DFT results

Sb at the Pb position (SbPb) in tetragonal PbTiO3 (P4mm) was studied in r2SCAN with HSE06 band edges (remark: a charge may not be stable; a further charge may be stable; this method missed its lab check), where its highest stable charge equals 3 e.
Within r2SCAN+rVV10, AlMeCl2 adsorbed on bare Ru(0001) (associative (non-dissociative) adsorption at 0.99 nm⁻²) (remark: at best metastable, as a reacted form is lower in r2SCAN+rVV10) is found to have a deformation energy of the surface of 0.10 eV, a deformation energy of the adsorbate of 1.66 eV, an interaction energy of the deformed adsorbate and surface of -4.32 eV and a nonlocal dispersion term of the adsorption energy of -0.55 eV.
Within RPBE//rev-vdW-DF2, the reaction MoCl5* + H* → MoCl4* + HCl* on the Mo(110) surface (remark: this method puts whole depositions too far uphill) is found to have a reaction energy (each species adsorbed separately) of 0.93 eV.
the gas-phase reaction NiHI → Ni + HI was studied in ωB97M(2)//PBE0-D3(BJ) (remark: not checked against measurements; the saddle lies below the separated products), where its activation enthalpy at 298 K (one step) equals 152.1 kJ/mol.
Ga_In at the (111) CTB in InAs (F-43m) (rotational twin, charge state 0) was studied in r²SCAN (remark: not checked against measurements), where its segregation energy (on the site nearest the fault plane, negative if bound) equals 0.017 eV, its segregation energy (on the lowest site near the fault, negative if bound) equals 0.001 eV and its change in the fault energy per 1% of sites (estimated for a dilute random solution) equals 0.1 mJ/m².
C at the N position neighboring C at the N position (CN–CN) in Si2N2O (Cmc21) (charge +1, spin 1/2, about C1 symmetry, nucleus: O with 2 Si at 1.59 to 1.63 Å, 2.77 Å from the atom with the most spin) was studied in DD-PBE0 on HSE06 geometries (remark: this charge is never the stable one), where its isotropic ¹⁷O hyperfine coupling a equals -27.3 MHz, its axial ¹⁷O hyperfine coupling b (A∥ = a + 2b) equals -3.70 MHz, its quadrupole coupling eQVzz/h of ¹⁷O equals -4.92 MHz and its net spin on the atom (in its Voronoi cell) equals 0.026 electrons.
Al-doped 3C-SiC (F-43m) with 3.7% of the C sites substituted (1.8×10²¹ cm⁻³) (periodic charge-neutral doping, pristine r2SCAN lattice constants, SOC not included) was studied in LAK on r2SCAN geometries (remark: not checked against measurements), where its shift of the conduction band edge on doping (aligned at the host's cores) equals 0.002 eV, its spectral weight kept by the conduction band edge equals 93 %, its share of the conduction band edge on Al equals 4.2 % and its spin splitting of the conduction band edge (minority minus majority) equals 0.031 eV.
Within r2SCAN with semicore states, an In atom (bonded to 6 O at 2.10 to 2.55 Å) in amorphous oxide of In and Ga in the atomic ratio 1:1 (pristine, quenched model 4) (remark: such values missed their lab check, which had only other elements; a learned potential made the glass; the sign means little, as η is near 1) is found to have a quadrupole coupling C_Q of ¹¹⁵In of 153 MHz.
perovskite SrHfO3 with 1 substitutional Al_Hf and 1 interstitial H in 8 formula units (zero-stress geometry in P1, lowest-energy atomic arrangement found, axes chosen so that apc ≤ bpc ≤ cpc) was studied in LDA (remark: the same calculation in PBEsol on the r2SCAN+rVV10 structure missed its lab check), where its optical permittivity along a equals 4.43, its optical permittivity along b equals 4.27 and its optical permittivity along c equals 4.41.
the H-transfer step from adsorbed CCOH to the Ir(211) surface, CCOH* → CCO* + H* was studied in harmonic transition-state theory on rev-vdW-DF2 (remark: this method missed its lab check on barriers), where its log10 of the forward rate constant in s⁻¹ (200 °C) equals 2.6, its log10 of the forward rate constant in s⁻¹ (300 °C) equals 4.4, its log10 of the forward rate constant in s⁻¹ (400 °C) equals 5.7 and its log10 of the backward rate constant in s⁻¹ (300 °C, per site at unit coverages) equals 1.8.
Within HSE06, P at the O position (PO) in monoclinic HfO2 (P21/c) (net defect charge +5, phosphorus displaced on relaxation to a quasi-interstitial position by the empty threefold oxygen site) is found to have a distance from P to Hf (the 3rd nearest Hf among the neighbors of P and of its starting site) of 2.83 Å, a stretching force constant between P and Hf (the 3rd nearest Hf among the neighbors of P and of its starting site) of 6.0 eV/Å², a distance from P to O (the 5th nearest O among the neighbors of P and of its starting site) of 3.05 Å and a stretching force constant between P and O (the 5th nearest O among the neighbors of P and of its starting site) of 0.0 eV/Å².
Within RPBE on r2SCAN+rVV10 geometries, a shorted capacitor of wurtzite Al0.67Sc0.33N (0001) between Al(111) electrodes (8 cation planes thick, ordered alloy with zigzag chains of the rarer cation, fcc Al strained to fit the film, abrupt single-domain model, with 1 N removed and 1 O added for each outermost cation at its top interface) (remark: not checked against measurements; an electrode reconstructed) is found to have an energy difference between the polarities (polarized up minus down) of 0.54 J/m².
the gas-phase reaction BMe2(SH) → BMe2 + SH was studied in a collision-limit estimate on r2SCAN-D4//PBE0-D3(BJ) (remark: not checked against measurements), where its log10 of an upper bound on the high-pressure rate constant in s⁻¹ (200 °C) equals -30.1, its log10 of an upper bound on the high-pressure rate constant in s⁻¹ (300 °C) equals -21.6 and its log10 of an upper bound on the high-pressure rate constant in s⁻¹ (400 °C) equals -15.7.
the reaction Al(CH3CH(CH2)CH3)2(iPr-amd)* → Al(CH3CH(CH2)CH3)(iPr-amd)* + CH3CH(CH2)CH3* on Al/Ni-terminated NiAl(110) (iPr-amd: N,N'-diisopropylacetamidinate) was studied in harmonic transition-state theory on RPBE//rev-vdW-DF2 (remark: the reactant is unbound in this method, so this means little), where its log10 of the forward rate constant in s⁻¹ (200 °C) equals -3.5, its log10 of the forward rate constant in s⁻¹ (300 °C) equals -0.8 and its log10 of the forward rate constant in s⁻¹ (400 °C) equals 1.1.
Within CCSD(T)//ωB97X-D3(BJ), the reaction SnH3Cl(g) + e⁻ → SnH3⁻(g) + Cl(g) (remark: not checked against measurements) is found to have a thermochemical threshold energy at 0 K of 2.05 eV.
A surface O atom (bonded to Si, and to Hf of the adsorbate; 0.5 Å below the adsorbate-free surface's top heavy atom; one of 3 alike) beside the adsorbed product of the step O-H* + (O)2HfCl2* → (O)3HfCl* + HCl (earlier: HfCl4 binds at O-H and loses Cl as HCl, then the grafted group loses Cl as HCl to another O-H) on amorphous SiO2 with 4.1 OH per nm² (coverage 0.69 per nm²) was studied in r2SCAN on r2SCAN+rVV10 geometries (remark: one small patch, and a learned potential made the glass; the surface is metastable, as it has a lower form; the product may have lower forms), where its Bader charge of O (ground state) equals -1.45 e, its Bader charge of O (with the core hole, counting its charge) equals -0.82 e and its range of the initial-state O 1s shifts over the like atoms (highest less lowest) equals 0.11 eV.